DFT results

Compound, Space group, Case, Method, Remark, Result
W11Al4, P-1, (-113) surface, DFT-r2SCAN, -, work function 5.00 eV
B2 MnZn, Pm-3m, (110) face, DFT-r2SCAN, "on (110), next to Mn and Zn", H2O dissociated-state energy with the fragments next to each other (r2SCAN meta-GGA) -1.27 eV
Sc4N3 (scandium nitride), C2/m, (101) face, the study of adsorption in HSE06+D4 (starting from r2SCAN's structures), -, adsorption energy of hydrogen from HSE06 with the D4 dispersion correction -0.81 eV
ZrCuSiAs-type LaZnAsO, P4/nmm, -, r2SCAN+rVV10, -, ΔEf -2.11 eV atom⁻¹
hcp Tc, P63/mmc, (10-11) face, DFT-r2SCAN, -, surface energy γ 2.98 J/m^2
weberite Cd2Sb2O7, -, -, DFT-HSE06, -, theoretical smallest direct gap 2.53 eV; theoretical SOC-corrected band gap 2.53 eV
PtAg3, Pm-3m, (110) surface, DFT-r2SCAN, -, surface energy γ 1.26 J/m^2
HoNiBi, F-43m, -, DFT-r2SCAN, -, bulk modulus K 91 GPa
Y2InSn3, Amm2, -, DFT-r2SCAN, -, ΔEf -0.61 eV atom⁻¹
Mo3B2 (molybdenum boride), P4/mbm, dilute Zr impurity, DFT-r2SCAN, -, E_sol(Zr) -0.63 eV; Zr solution enthalpy at saturation 0.46 eV; Zr-induced volume change per dopant atom 4.7 Å^3
hexagonal LiZnSb, P63mc, -, r2SCAN+rVV10, -, atomic volume 20.0 A^3/atom
Ba24Si7O36(AsO4), I-4m2, -, r2SCAN0, the magnetic order is undecided, total magnetic moment per atom 0.01 Bohr magnetons per atom
MgZn15Nb8N24, P1, -, r2SCANh, -, theoretical energy band gap 3.09 eV
ordered Sr0.25Ca0.75NiS2O8, C2, -, r2SCAN+U, -, maximum magnetic moment on an individual atom 1.74 μB; spontaneous magnetization 0.00 T; ferromagnetic stabilization energy relative to the lowest competing magnetic order -2 meV per magnetic atom
Cs3Te2S, C2/m, -, r2SCAN+rVV10, -, ΔEf -1.05 eV atom⁻¹
Dy3Ni4Si4 (dysprosium nickel silicide), Immm, (121) face, RPBE, -, non-dissociative N2 adsorption energy with the RPBE functional -0.32 eV
pyrite-type MgTe2, -, (100) face, DFT-r2SCAN, -, ionisation energy 5.28 eV
CuHg2AlSe4 (copper mercury aluminum selenide), I-4, -, DFT-HSE06, -, ΔEf -0.56 eV atom⁻¹
Hf3InC (hafnium indium carbide), Pm-3m, -, DFT-r2SCAN, -, shear modulus μ 83.1 GPa; Young's modulus (Y) 211 GPa
TaNb2Pd intermetallic, Cmmm, -, DFT-r2SCAN, -, shear modulus μ 63 GPa; Young's modulus (Y) 171 GPa
Cu2HgSnTe4 (copper mercury tin telluride), I-4, -, r2SCAN+rVV10, -, ΔEf -0.16 eV atom⁻¹
10H-ZnS, P63mc, -, DFT-r2SCAN, no self-trapped carrier was found, self-trapped hole (STH) binding energy 0.00 eV
HfSnO4, Cmmm, -, perturbation theory for the dielectric response (r2SCAN), -, optical dielectric constant entering the Fröhlich polaron model 4.17
TiZnAl2 intermetallic, P4/mmm, -, DFT-r2SCAN, -, bulk modulus K 117 GPa
ordered Mg0.2Zn0.8Te, P3m1, -, r2SCAN+rVV10, -, density ρ 5.27 g/cm³; energy relative to competing phases 17 meV atom⁻¹; crystal binding energy relative to isolated atoms 2.72 eV atom⁻¹
hexagonal WC, -, dilute Au impurity, DFT-r2SCAN, -, heat of solution of gold on the tungsten sublattice 5.27 eV; ΔH_sol(Au on W site) at saturation 5.27 eV; ΔV per Au-for-W substitution 3.1 Å^3; Eb(Au_W–vacancy) 1.46 eV
Mg7Zn16BiAs16 (magnesium zinc bismuth arsenide), C2/m, -, r2SCANh, -, density ρ 5.61 g/cm³; energy relative to competing phases 42 meV atom⁻¹
PaB4 (protactinium boride), P4/mbm, (201) face, r2SCAN+rVV10, -, work function 3.43 eV
Sb14Te13Se8, R-3, -, r2SCAN+rVV10, -, theoretical energy band gap 0.17 eV
Sb2O2(SeO3), Aem2, -, r2SCAN+rVV10, -, atomic volume 14.8 A^3/atom
BaSnS3 (barium tin sulfide), Pnma, (011) face, r2SCAN+rVV10, -, surface energy γ 0.56 J/m^2
Na3AlP2 (sodium aluminum phosphide), Ibam, -, DFT-HSE06, -, theoretical smallest direct gap 2.43 eV